First-principles data

| Formula | Symmetry | Functional | Average formation energy E<sub>f</sub> for a vacancy set [eV] |
|---|---|---|---|
| trigonal Sc<sub>2</sub>TiFe<sub>5</sub>Co | P-3m1 | r²SCAN | 2.63 |
| VRu5Ir2 | Amm2 | r²SCAN | 2.81 |
| orthorhombic PmNiSi<sub>2</sub> | Cmcm | r²SCAN | 1.90 |
| monoclinic MoCrAl<sub>3</sub>Si | C2 | r²SCAN | 1.96 |
| monoclinic Zr<sub>5</sub>Al<sub>13</sub>Ge<sub>2</sub> | C2/m | r²SCAN | 2.02 |
| ZrMnGe | I4/mmm | r²SCAN | 2.20 |
| trigonal Ti<sub>4</sub>Fe<sub>6</sub>CoAl | P-3m1 | r²SCAN | 2.28 |
| monoclinic Y<sub>2</sub>HfTa<sub>2</sub>Ge<sub>4</sub> | P2<sub>1</sub> | r²SCAN | 2.18 |
| cubic Ti<sub>3</sub>TaNi<sub>12</sub> | Im-3m | r²SCAN | 1.17 |
| anti-Th3P4-type Gd<sub>4</sub>Sb<sub>3</sub> | - | r2SCAN+rVV10 | 1.58 |
| hexagonal Nb<sub>2</sub>FeAl<sub>3</sub> | P6<sub>3</sub>/mmc | r²SCAN | 2.44 |
| Ta3Co2Ni4 | I4/mmm | r²SCAN | 2.14 |
| rhombohedral Sc<sub>2</sub>WAl<sub>3</sub> | R-3m | r²SCAN | 2.44 |
| Ti3Tc2Ru | Cmmm | r²SCAN | 2.36 |
| FeB-type ZrSi | - | r²SCAN | 2.49 |
| orthorhombic Nb<sub>3</sub>GaSi<sub>5</sub> | Cmcm | r²SCAN | -0.43 |
| tetragonal ScNb<sub>4</sub>Ge<sub>3</sub> | I4/mcm | r²SCAN | 1.49 |
| Th2Tc3CoSi4 | Ccce | r²SCAN | 2.42 |
| Sc3Ti2Ge3 | Cmcm | r²SCAN | 1.82 |
| cubic NiRuAl<sub>2</sub> | Fm-3m | r²SCAN | 1.19 |
| cubic Sc<sub>2</sub>PdAu | Fm-3m | r²SCAN | 1.10 |
| monoclinic Y<sub>2</sub>Cu<sub>5</sub>Be<sub>2</sub>Al<sub>3</sub> | C2/m | r²SCAN | 1.74 |
| monoclinic HfZr<sub>3</sub>Fe<sub>6</sub>Al<sub>2</sub> | Cm | r²SCAN | 2.41 |
| A15 V<sub>3</sub>Ni | - | r²SCAN | 2.70 |
| Nb6Tc7Al | R-3 | r²SCAN | 2.65 |
| LaNiSi | I41md | r²SCAN | 1.95 |
| orthorhombic ThCu | Cmcm | r²SCAN | 1.78 |
| rhombohedral MgTi<sub>6</sub>Ru<sub>7</sub> | R-3 | r²SCAN | 3.05 |
| tetragonal ZrGe<sub>2</sub> | I4<sub>1</sub>/amd | r²SCAN | 0.82 |
| orthorhombic Nb<sub>3</sub>Ni<sub>2</sub>Si | Imma | r²SCAN | 2.09 |
| PdCdSb | F-43m | r²SCAN | 0.99 |
| hexagonal Hf<sub>3</sub>Mo<sub>2</sub>Si<sub>3</sub> | P6<sub>3</sub>/mcm | r²SCAN | 2.26 |